DFT results

crystal & symmetry & system & theory & remark & result \\
\hline
5L-WS$_2$ in the AbA/CaC/AbA/CaC/AbA configuration & - & sites labeled bottom to top, uppercase for anions and lowercase for cations & HSE06 on r2SCAN+rVV10 geometries & not checked against measurements & calculated E$_{gap}$ 1.69 eV \\
a-Ga$_2$O$_3$ & - & O atom (bonded to 3 Ga; to 4 Ga without the defect; 2.69 Å from the defect) at an O vacancy (charge +2; the missing O was bonded to 4 Ga; nearest metals Ga at 1.9 Å, Ga at 2.1 Å, Ga at 2.4 Å, Ga at 2.6 Å and Ga at 3.1 Å) & DFT-r2SCAN & such values missed their lab check; a learned potential made the glass & ¹⁷O quadrupolar coupling constant C_Q 5.43 MHz; η$_Q$ 0.48 \\
gas-phase reaction InMe3 → InMe2 + Me & - & - & PBE0-D3(BJ) & - & d$_{reactant}$(In-C), leaving ligand 2.166 Å; Wiberg-Mayer bond order to the leaving group (total) 0.84; relaxed force constant of the cleaved bond, before cleavage 184 N/m; sum of Bader atomic charges over the leaving ligand in the reactant -0.41 e; vertical bond dissociation energy, electronic energy only 306 kJ/mol \\
α-AlF$_3$ & R-3c, #167 & point defect Ni$_{\mathrm{i}}$ & DD-RSH-CAM & a lower state may be missing; this method missed its lab check on levels & emission linewidth at 300 K for hole capture by the +1 charge state 0.86 eV \\
ZrO$_2$ (polar orthorhombic, No. 29) doped with Ta on 12.5% of cation sites and N on 6.25% of anion sites & - & stress-free, Zr$_{28}$Ta$_4$O$_{60}$N$_4$ SQS supercell, one configuration & DFT (LDA) & not checked against measurements & bulk modulus K (VRH) 233 GPa; Hill shear modulus, G$_H$ 112 GPa \\
gas-phase reaction Hf(NEt2)4 + HF → HfF(NEt2)3 + HNEt2 & - & - & PBE0-D3(BJ) & - & magnitude of the imaginary vibrational frequency at the first-order saddle point 100 cm^-1; F-H distance of the breaking bond at the TS 1.047 Å; Hf-N distance of the breaking bond at the TS 2.139 Å; N-H distance of the forming bond at the TS 1.415 Å; Hf-F distance of the forming bond at the TS 2.843 Å \\
a-In$_2$O$_3$ & - & In atom (bonded to 6 O; 2.51 Å from the defect) at interstitial H (charge +1; as a hydroxyl; nearest metals In at 2.5 Å, In at 2.5 Å, In at 2.6 Å, In at 2.7 Å and In at 2.8 Å) & HSE06 on r2SCAN geometries & such values missed their lab check, which had only other elements; a learned potential made the glass & C_Q(¹¹⁵In) -243 MHz \\
α-cristobalite SiO2(101) with 4.9 single silanols per nm² & - & reaction O-H* + Hf(MeCp)2Me(OMe) → O-Hf(MeCp)2Me* + MeOH (first ligand exchange), 1.63 nm² cell & r2SCAN+rVV10 & this method missed its lab check on barriers & barrier height referenced to the adsorbed state 0.37 eV; apparent activation energy (TS relative to the separated reactants) -0.74 eV; reverse barrier from the adsorbed products 0.68 eV; overall activation energy, largest rise from any state to a later one, with desorption included 0.71 eV \\
Σ21 (541)[-111] symmetric tilt grain boundary in rock-salt TiN & - & - & r2SCAN + Landauer transport & this method missed its lab check on pure metals' clean boundaries; may not be converged & specific resistance 0.797 fΩ m²; ⟨R⟩, average electron reflection probability 50.3 %; specific Landauer conductance (per unit area) 0.6309 ×10¹⁵ S/m² \\
bimolecular surface reaction of MoO$_2$Br$_2$ and AlH$_3$ adsorbates to AlH$_3$Br and MoO$_2$Br adsorbates on the (110) face of molybdenum & - & - & r2SCAN+rVV10//rev-vdW-DF2 & this method puts whole depositions too far uphill; a bond is so stretched that an adsorbate may be little more than its pieces & Δ$_r$E for separately adsorbed species 0.03 eV \\
4H-SiC(0001), with one OH on each top Si atom & - & etch step (*C)3Si(OH) + HCl(g) → (*C)2SiCl(OH) + *CH (HCl breaking the Si-C back bond), 0.98 nm² cell & r2SCAN+rVV10 & on the hexagonally stacked one of this polytype's two terraces & vibrational zero-point correction to ΔE‡ with respect to the pre-reaction adsorption complex 0.01 eV; ZPE correction to the transition-state energy relative to the separated reactants 0.07 eV; zero-point vibrational energy (ZPVE) correction to the pre-reaction adsorption energy 0.06 eV; ΔE$_{ZPE}$ for forming the product from the separated reactants 0.13 eV \\
Si(110), with one H on each top Si atom & - & etch step (*Si)(*SiH)2SiH + HCl(g) → (*Si)(*SiH)SiHCl + *SiH2 (HCl breaking the Si-Si chain bond), 1.25 nm² cell & HSE06-D3(BJ)//r2SCAN+rVV10 with a ωB97M-V cluster correction & r2SCAN+rVV10 missed its lab check on barriers & E$_{act}$ (adsorbed reactants → TS) 1.99 eV; E(TS) − E(separated reactants) 1.85 eV; E$_a$ (reverse) 1.85 eV; effective activation energy E$_a$,eff (greatest rise from any state to any later state) 1.99 eV \\